Computed values

[r²SCAN+rVV10] a-HfO₂ slab with 6.7 surface OH per nm², reaction O-H* + HfCl4 → O-HfCl3* + HCl at a full inhibitor layer of p-toluidine (bound by toluidine + OH* → C7H8N* + H2O; 4.2 per nm²), supercell area of 1.19 nm² (remark: an unconfirmed saddle; one patch of a glass that a learned potential made; other bonds change too): TS bond length of the reacting H–Cl pair = 1.43 Å, TS bond length of the reacting Hf–O pair = 2.19 Å, TS bond length of the reacting O–H pair = 1.40 Å, TS bond length of the reacting Hf–Cl pair = 2.79 Å